Computed values

## Cu (Fm-3m), cleavage on the (100) plane, cut between atomic planes 1.79 Å apart
r2SCAN results
energy per unit area to pull the two half-crystals rigidly apart by 0.15 Å: 0.101 J/m2
energy per unit area to pull the two half-crystals rigidly apart by 0.3 Å: 0.345 J/m2
energy per unit area to pull the two half-crystals rigidly apart by 0.45 Å: 0.665 J/m2
energy per unit area to pull the two half-crystals rigidly apart by 0.6 Å: 1.014 J/m2
energy per unit area to pull the two half-crystals rigidly apart by 0.8 Å: 1.471 J/m2
energy per unit area to pull the two half-crystals rigidly apart by 1.05 Å: 1.976 J/m2